ordered Cd$_{0.75}$Hg$_{0.25}$Te (P3m1), (11$\bar{2}$0) surface plane, 9.2 Å film by HISS -> calculated E$_{g}$^dir 2.362 eV [lab value: Cd0.75Hg0.25Te (alloy, F-43m): optical gap 1.03 eV (film, electrodeposited, annealed at 300 C, optical absorption)]
CuIrS$_{2}$ (C2/m) by HSE06 -> calculated E$_{g}$^dir 1.802 eV
Pb$_{3}$S$_{4}$SeSn$_{2}$ (I4mm), (100) surface plane, 6.2 Å film by HISS+SOC (remark: doubtful: the cells may differ in a second way, such as a distortion that only some of them made, so their differences needn't come from the stated change) -> calculated E$_{g}$^dir 1.186 eV
Ca2AuO2Br (R-3m) by GW (G0W0 from PBE) -> calculated E$_{g}$^dir 4.171 eV
AsBaCaF, (101) slab, about 8 Å thick (on the ordered crystal's own axes), with Pb for the outermost Ca by HSE06 -> calculated E$_{g}$^dir 1.450 eV
SSeSn (C2/m), freestanding sheet, 1 layer by r²SCAN+D3(BJ) -> calculated E$_{g}$^dir 1.342 eV
Pb3CdSeTe3 (Amm2), (010) surface, 13.2 Å film by HSE06 (remark: doubtful: the cell's symmetry or starting geometry may have kept it from a lower structure) -> calculated E$_{g}$^dir 0.845 eV
ordered Hf$_{0.5}$Ti$_{0.5}$Se$_{1.5}$Te$_{0.5}$ (Pm), freestanding sheet, 1 layer by HISS (remark: doubtful) -> calculated E$_{g}$^dir 0.458 eV